Compound, Symmetry, Theory, V/N [Å^3/atom]
Y5CuTe4, I4/m, r2SCAN+rVV10, 28.0